crystal, space group, system, functional, remark, result
orthorhombic BiSbSe₃, -, Sb-on-Se antisite defect (SbSe), the study of a defect in HSE06 (with r2SCAN+rVV10's lattice and size correction), -, "depth of the defect donor level from the conduction band edge (HSE06 hybrid functional) 0.73 eV; defect acceptor charge transition level (CTL) relative to E_V from the HSE06 hybrid functional 0.70 eV; distance of the deepest charge transition level from the closer band edge, calculated with HSE06 0.70 eV"
cotunnite HfO₂, Pnma, substitutional W on the Hf site (WHf), the study of a defect in HSE06 (with r2SCAN's lattice and size correction), -, "depth of the defect donor level from the conduction band edge (HSE06 hybrid functional) 1.95 eV; defect acceptor charge transition level (CTL) relative to E_V from the HSE06 hybrid functional 4.42 eV; distance of the deepest charge transition level from the closer band edge, calculated with HSE06 2.34 eV"
antifluorite Li₂Se, Fm3̄m, H interstitial (Hᵢ), the study of a defect in HSE06 (with r2SCAN's lattice and size correction), -, "depth of the defect donor level from the conduction band edge (HSE06 hybrid functional) 1.73 eV; defect acceptor charge transition level (CTL) relative to E_V from the HSE06 hybrid functional 2.09 eV; distance of the deepest charge transition level from the closer band edge, calculated with HSE06 1.73 eV; H⁺ interstitial formation energy at the valence band edge with respect to gas-phase H₂ (HSE06 hybrid functional) 0.42 eV"
TiSc₂O₅, Cmc2₁, missing Ti atom (VTi), the study of a defect in HSE06 (with r2SCAN's lattice and size correction), -, "depth of the defect donor level from the conduction band edge (HSE06 hybrid functional) 3.70 eV; defect acceptor charge transition level (CTL) relative to E_V from the HSE06 hybrid functional 1.73 eV; distance of the deepest charge transition level from the closer band edge, calculated with HSE06 2.41 eV"
ordered BeGe₀.₅Si₀.₅N₂, I4̄, missing Si atom (VSi), the study of a defect in HSE06 (with r2SCAN's lattice and size correction), -, "depth of the defect donor level from the conduction band edge (HSE06 hybrid functional) 2.65 eV; defect acceptor charge transition level (CTL) relative to E_V from the HSE06 hybrid functional 2.88 eV; distance of the deepest charge transition level from the closer band edge, calculated with HSE06 2.08 eV"
SbAsSe3, Pnma, As vacancy, the study of a defect in HSE06 (with r2SCAN+rVV10's lattice and size correction), -, "depth of the defect donor level from the conduction band edge (HSE06 hybrid functional) 0.41 eV; defect acceptor charge transition level (CTL) relative to E_V from the HSE06 hybrid functional 0.58 eV; distance of the deepest charge transition level from the closer band edge, calculated with HSE06 0.41 eV"
WIn₆O₁₂, R3̄, Cl interstitial (Clᵢ), the study of a defect in HSE06 (with r2SCAN's lattice and size correction), -, "depth of the defect donor level from the conduction band edge (HSE06 hybrid functional) 2.10 eV; defect acceptor charge transition level (CTL) relative to E_V from the HSE06 hybrid functional 1.66 eV; distance of the deepest charge transition level from the closer band edge, calculated with HSE06 1.66 eV"
Sn₃Ba₄O₁₀, Cmce, substitutional Te on the Sn site (TeSn), the study of a defect in HSE06 (with r2SCAN's lattice and size correction), -, "depth of the defect donor level from the conduction band edge (HSE06 hybrid functional) 1.89 eV; distance of the deepest charge transition level from the closer band edge, calculated with HSE06 1.89 eV"
Ga₂₇As₂₆N, P1, substitutional Sn on the Ga site (SnGa), a hydrogen-like model (on r2SCAN's band mass), a hydrogen-like estimate, "depth of the defect donor level from the conduction band edge (HSE06 hybrid functional) 0.01 eV; distance of the deepest charge transition level from the closer band edge, calculated with HSE06 0.01 eV"
MgCa₃O₄, Cmmm, substitutional Rh on the Mg site (RhMg), the study of a defect in HSE06 (with r2SCAN's lattice and size correction), -, "depth of the defect donor level from the conduction band edge (HSE06 hybrid functional) 2.89 eV; defect acceptor charge transition level (CTL) relative to E_V from the HSE06 hybrid functional 3.04 eV; distance of the deepest charge transition level from the closer band edge, calculated with HSE06 2.76 eV"
rock-salt CaO, -, substitutional Sn on the Ca site (SnCa), the study of a defect in HSE06 (with r2SCAN's lattice and size correction), -, "depth of the defect donor level from the conduction band edge (HSE06 hybrid functional) 2.00 eV; distance of the deepest charge transition level from the closer band edge, calculated with HSE06 2.00 eV"
2H-WS₂, -, Al interstitial (Alᵢ), a hydrogen-like model (on r2SCAN+rVV10's band mass), a hydrogen-like estimate, depth of the defect donor level from the conduction band edge (HSE06 hybrid functional) 0.08 eV
ordered Hf₀.₂₅Zr₀.₇₅O₂, P1, substitutional F on the O site (FO), the study of a defect in HSE06 (on r2SCAN's structures), -, "depth of the defect donor level from the conduction band edge (HSE06 hybrid functional) 0.34 eV; defect acceptor charge transition level (CTL) relative to E_V from the HSE06 hybrid functional 5.20 eV; distance of the deepest charge transition level from the closer band edge, calculated with HSE06 0.34 eV"
ordered BeSn₀.₅Si₀.₅P₂, I4̄, Ni interstitial (Niᵢ), the study of a defect in HSE06 (with r2SCAN's lattice and size correction), -, "depth of the defect donor level from the conduction band edge (HSE06 hybrid functional) 1.19 eV; distance of the deepest charge transition level from the closer band edge, calculated with HSE06 0.44 eV"
ordered Ba₀.₂₅Sr₀.₇₅TiO₃, I4mm, substitutional Bi on the Ti site (BiTi), the study of a defect in HSE06 (with r2SCAN's lattice and size correction), -, "depth of the defect donor level from the conduction band edge (HSE06 hybrid functional) 1.25 eV; defect acceptor charge transition level (CTL) relative to E_V from the HSE06 hybrid functional 2.21 eV; distance of the deepest charge transition level from the closer band edge, calculated with HSE06 1.25 eV"
Zr₂HfSe₆, P3̄m1, native Se interstitial (Seᵢ), the study of a defect in HSE06 (with r2SCAN+rVV10's lattice and size correction), -, "depth of the defect donor level from the conduction band edge (HSE06 hybrid functional) 0.99 eV; distance of the deepest charge transition level from the closer band edge, calculated with HSE06 0.04 eV"